The (110) surface of ScCoNiSn (F-43m) was studied in r2SCAN meta-GGA, where its surface energy equals 1.56 J/m². Within r2SCAN meta-GGA, the (0001) surface of LaBi3Te6 (R3m) is found to have a surface energy of 0.05 J/m². The (011̄2) surface plane of ordered Ba₁.₅Ca₀.₅SnO₃ (P3̄m1) was studied in r2SCAN meta-GGA, where its surface energy equals 0.76 J/m². Within r2SCAN meta-GGA, the (101̄2) surface plane of NdZnGa (P6₃mc) is found to have a surface energy of 1.13 J/m². As measured, Ta (Im-3m) has a mean surface energy of 2.5 J/m² (at the melting point). The (110) surface of Ta (Im-3m) was studied in r2SCAN+rVV10, where its surface energy equals 2.87 J/m². Within r2SCAN meta-GGA, the (0001) surface plane of Mn₃Pd₅Sn₂ (R3̄m) is found to have a surface energy of 1.34 J/m². Within r2SCAN meta-GGA, the (001) surface plane of TaSb₃O₈ (Pc) (remark: may be polar) is found to have a surface energy of 1.22 J/m². Within r2SCAN+rVV10, the (102) surface plane of Ag₂BiCuSe₄ (I4̄2m) is found to have a surface energy of 0.37 J/m².